First-principles data

1. (101)-oriented α-cristobalite SiO$_2$ with a single-silanol surface concentration of 4.9 × 10¹⁴ cm⁻², N atom (in H3N2Ru; bonded to 2 H, N and Ru) of the adsorbed product of the step O-Ru(C5H5)* + N2H4 → O-Ru(NHNH2)* + CpH (earlier: RuCp2 binds at O-H and loses Cp as CpH), adsorbed at an areal density of 0.61/nm²: HSE06 ΔSCF on r2SCAN+rVV10 geometries (remark: not checked against measurements; the product may have lower forms) N 1s core-level shift (CLS) from the line of N with bonds to 2 H and to N in gas-phase N$_2$H$_4$ 1.42 eV
2. polar orthorhombic (Pca21) ZrO2 with Gd on 12.5% of the cation sites and compensating vacancies on 3.12% of the O sites, (001) film at 0% biaxial strain, one quasi-random Zr28Gd4O62 cell, single domain, axis 1 the long one and 3 along the polarization as counted from fluorite: DFT (LDA) (remark: not checked against measurements; a more distorted form of the stress-free polar phase is lower) e$_{33}$ -0.77 C/m2, e$_{31}$ 2.80 C/m2, e$_{32}$ -0.90 C/m2, e$_{15}$ 0.20 C/m2, e$_{24}$ 1.04 C/m2
3. AlAs$_4$In$_3$ in P-43m, no. 215, carbon substitutional on arsenic, chemically ordered alloy, growth conditions giving the lowest formation energy, Δμ(C) = 0 eV, Δμ(As) = -0.72 eV with respect to elemental C and As: r2SCAN+rVV10 with HSE06 band edges (remark: not checked against measurements) E$_{form}$ at the VBM (q = -1) 2.76 eV, defect formation enthalpy with the Fermi energy at midgap 2.24 eV
4. amorphous InGaZnO_x (In/Ga/Zn molar ratio 5/1/6), O atom (bonded to 1 In and 3 Zn; 3.24 Å from the defect) at an O vacancy holding one H (charge +1; as H on metal; the missing O was bonded to 1 In, 1 Ga and 2 Zn; nearest metals Ga at 1.8 Å, Zn at 2.0 Å, In at 2.1 Å, Zn at 2.7 Å and Zn at 3.0 Å): LAK on r2SCAN geometries (remark: such values missed their lab check; a learned potential made the glass) C_Q (e²qQ/h) of ¹⁷O 2.64 MHz
5. a free-standing (101) film of 4 cation layers cut from anatase (I41/amd) TiO2, 2×1 cell, with 2 HF taken up on each face per 39 Å² cell: r2SCAN+rVV10 (remark: not checked against measurements) out-of-plane distance between metal-ion layers 1 and 2, numbered from each free surface and averaged over the two 3.527 angstrom, out-of-plane distance between metal-ion layers 2 and 3, numbered from each free surface and averaged over the two 3.529 angstrom
6. amorphous hydrogenated silicon carbonitride (a-SiCN:H) containing 39 at.% hydrogen (Si$_{36}$N$_{22}$C$_{28}$H$_{54}$ model), one HCl molecule, site: one cell's bottleneck, ring: 9 Si, 6 C, 3 N, center to nearest atom of undisturbed glass: 2.03 Å, shortest contact: H–C 1.95 Å: rev-vdW-DF2 on r2SCAN+rVV10 geometries (remark: not checked against measurements; the glass is a bond-switching model; for the intact gas, which may also react with the glass; the top is approximate, as no saddle converged) activation energy for permeation, from the gas phase to the top of the easiest path through the glass 0.63 eV, energy barrier for diffusion along the easiest path through the glass (highest point minus lowest-energy site) 0.99 eV
7. B20 ruthenium monosilicide, sulfur substitutional on silicon: DFT-r2SCAN Bader charge on S for defect charge state q = +2 -0.49 e
8. clean W(110), reaction Mo(NMe2)4 → C8H23MoN4* + H* (by C-H scission; Mo(NMe2)4 = tetrakis(dimethylamido)molybdenum) at a full inhibitor layer of butanethiol (bound by BuSH → C4H9* + S* + ½ H2; 2.7 per nm²), 1.48 nm² surface unit cell: r2SCAN+rVV10 (remark: not checked against measurements) energy of the transition state with respect to the separated reactants 0.36 eV, energy barrier with respect to the adsorbed state 1.33 eV, shift of the transition-state energy by the inhibitor, inhibited less uninhibited surface, each at its best site 4.75 eV, ΔE$_r$ for forming the adsorbed products from the non-interacting reactants -0.53 eV
9. indium at the (10-12)[1-210] symmetric tilt grain boundary in hcp ruthenium, solute replacing Ru at 3.4 Å from the GB plane, coverage of 1 atom per 0.69 nm²: DFT-r2SCAN (remark: this method missed its lab check) solute binding energy relative to a substitutional site in bulk Ru, negative if bound -0.26 eV
10. 4H-SiC in P63mc, Mg on Si's site, 4H polytype, charge -2, on the Si site with 4 C at 1.88 to 1.89 Å, atom: C with 3 Si at 1.81 Å and 1 Mg at 2.08 Å, 2.1 Å from the defect: r2SCAN ΔSCF (remark: such values missed their lab check) C 1s XPS chemical shift vs. the equivalent site in the defect-free crystal -2.02 eV, C 1s BE shift referenced to the mean over C sites in the pristine host -2.04 eV, C 1s BE shift due to initial-state effects, relative to the same lattice site in the pristine bulk -2.03 eV, final-state relaxation contribution to the C 1s BE shift from the perfect-lattice value at the same site 0.01 eV
11. otherwise clean Ge(001)-2×1 at ε∥ = −1.5%, reaction SiH2* → SiH* + H* (decomposition of an adsorbed fragment; the group's H moves to a surface Ge atom that is two bonds from its site) bridging the two atoms of one dimer (Ge and Ge), surface cell area 2.48 nm²: r2SCAN+rVV10 transition-state interatomic distance of the H–Ge bond made in the reaction 1.73 angstrom, TS bond length of the Si–H bond that is cleaved 2.10 angstrom, ν$_i$(TS), lower bound 817 cm^-1
12. reduced-density amorphous InGaZnO$_4$ (ρ = 5.24 g cm⁻³), In atom (with a share of the trapped electrons; neighbours O at 2.10, 2.13 and 2.25 Å; nearest metal In at 3.03 Å; 3.24 Å from the defect) at an O vacancy holding one H (charge -1; as H on metal; the missing O was bonded to 2 Ga and 2 Zn; nearest metals Ga at 1.8 Å, Zn at 2.5 Å, Ga at 2.9 Å, In at 3.3 Å and Zn at 3.5 Å): LAK on r2SCAN geometries (remark: such values missed their lab check, which had only other elements; a learned potential made the glass; it may ionize in a larger cell; metals trap two of the electrons, and in HSE06 such forms are almost never as stable as charge +1; includes a lasting rearrangement of the glass) ¹¹⁵In nuclear quadrupole coupling constant (C_Q) 269 MHz, electric-field-gradient (EFG) asymmetry η 0.86